Simulation summary

When the Te-Si pair (Te_As–Si_Al) in zinc blende AlAs (lowest formation energy configuration for each q) is calculated with HSE (remark: the pair may not be bound; not checked against measurements), the ε(+2/0) − E_VBM at ΔV/V = -1.5% (hydrostatic) is 1.287 eV, the ε(+2/0) − E_VBM at ΔV/V = +1.5% (hydrostatic) is 1.294 eV, the ε(+2/0) − E_VBM at -2% (001) biaxial strain, lowest-energy orientation is 1.210 eV, the ε(+2/0) − E_VBM at +2% (001) biaxial strain, lowest-energy orientation is 1.168 eV, the ε(+2/0) − E_VBM for the lowest-energy orientation under [110] uniaxial stress at -1% strain is 1.222 eV and the ε(+2/0) − E_VBM for the lowest-energy orientation under [110] uniaxial stress at +1% strain is 1.254 eV. We ran HSE on the Sc-B pair (Sc_Si–B_C) in 4H-SiC (lowest formation energy configuration for each q) (remark: not checked against measurements) and found that its ε(0/-1) − E_VBM at ΔV/V = -1.5% (hydrostatic) is 1.393 eV, its ε(0/-1) − E_VBM at ΔV/V = +1.5% (hydrostatic) is 1.307 eV, its thermodynamic transition level ε(0/-1) relative to the valence band maximum under -2% biaxial strain in the (001) plane is 1.423 eV, its thermodynamic transition level ε(0/-1) relative to the valence band maximum under +2% biaxial strain in the (001) plane is 1.118 eV, its ε(0/-1) − E_VBM for the lowest-energy orientation under [100] uniaxial stress at -1% strain is 1.331 eV and its ε(0/-1) − E_VBM for the lowest-energy orientation under [100] uniaxial stress at +1% strain is 1.295 eV. We ran HSE on the Zr-Ca pair (Zr_Al–Ca_Al) in 2H-AlN (lowest formation energy configuration for each q) (remark: its two charges lie on unlike sites or axes; not checked against measurements) and found that its ε(+1/0) − E_VBM at ΔV/V = -1.5% (hydrostatic) is 0.629 eV, its ε(+1/0) − E_VBM at ΔV/V = +1.5% (hydrostatic) is 0.612 eV, its thermodynamic transition level ε(+1/0) relative to the valence band maximum under -2% biaxial strain in the (001) plane is 0.813 eV, its thermodynamic transition level ε(+1/0) relative to the valence band maximum under +2% biaxial strain in the (001) plane is 0.429 eV, its ε(+1/0) − E_VBM for the lowest-energy orientation under [100] uniaxial stress at -1% strain is 0.669 eV and its ε(+1/0) − E_VBM for the lowest-energy orientation under [100] uniaxial stress at +1% strain is 0.602 eV.